| Compound | Case | Method | Remark | ⁶⁷Zn quadrupolar coupling constant C_Q [MHz] |
|---|---|---|---|---|
| amorphous ternary oxide containing indium and zinc in a mole ratio of 1 to 1 | Zn atom (bonded to 4 O; to 5 O without the defect; 2.66 Å from the defect) at an O vacancy holding two H (charge +2; as one H on metal and a hydroxyl; the missing O was bonded to 4 In; nearest metals In at 1.9 Å, In at 2.2 Å, In at 2.3 Å, In at 2.3 Å and Zn at 3.5 Å) | LAK on r²SCAN geometries | such values missed their lab check; a learned potential made the glass | -26.8 |